First-principles data

At the LAK on r2SCAN geometries level, a Ga atom (bonded to 4 O at 1.84 to 1.90 Å) (the lower in coupling of 2 such) in amorphous InGaZnO$_{4}$ (quenched structure 3, no defects) (remark: such values missed their lab check; a learned potential made the glass; the sign means little, as η is near 1) shows a ⁷¹Ga C_Q of 6.2 MHz.